Computed values

[ωB97M-V//ωB97X-D3(BJ)] gas-phase dissociative electron attachment e⁻ + CH2NMe2 → NMe2 + CH2⁻, parent molecule: dimethylaminomethyl radical (remark: not checked against measurements): minimum energy thermochemically required for the reaction at 0 K = 3.48 eV
[PBE0-D3(BJ)//ωB97X-D3(BJ)] gas-phase dissociative electron attachment e⁻ + SiF2(OMe) → SiF2 + OCH3⁻ (remark: not checked against measurements): minimum energy thermochemically required for the reaction at 0 K = 1.45 eV
[r2SCAN-D4//ωB97X-D3(BJ)] the gas-phase dissociative ionization e⁻ + ZrCl2Br → ZrClBr⁺ + Cl + 2 e⁻ (remark: not checked against measurements): minimum energy thermochemically required for the reaction at 0 K = 12.42 eV
[CCSD(T)//ωB97X-D3(BJ)] the gas-phase dissociative ionization e⁻ + WF(NH2) → W(NH2) + F⁺ + 2 e⁻ (remark: not checked against measurements; a ground state's spin is unsure): minimum energy thermochemically required for the reaction at 0 K = 23.30 eV
[PBE0-D3(BJ)//ωB97X-D3(BJ)] gas-phase electron-impact dissociative ionization e + NbCl5(CO) → NbCl5⁺ + CO + 2e (remark: not checked against measurements): minimum energy thermochemically required for the reaction at 0 K = 10.42 eV
[ωB97M-V//ωB97X-D3(BJ)] dissociative electron ionisation of an isolated MnOCl molecule into MnO⁺, atomic chlorine and 2 outgoing electrons (remark: not checked against measurements; spin-contaminated): minimum energy thermochemically required for the reaction at 0 K = 12.36 eV
[PBE0-D3(BJ)//ωB97X-D3(BJ)] gas-phase ion-pair formation e⁻ + Si(NMe2)(OMe)3 → Si(OMe)3⁺ + NMe2⁻ + e⁻ (remark: not checked against measurements): minimum energy thermochemically required for the reaction at 0 K = 9.93 eV
[B2GP-PLYP-D3(BJ)//ωB97X-D3(BJ)] gas-phase dissociative ionization e⁻ + PMe2(NHMe) → PMe2⁺ + NHMe + 2 e⁻ (remark: not checked against measurements): minimum energy thermochemically required for the reaction at 0 K = 11.06 eV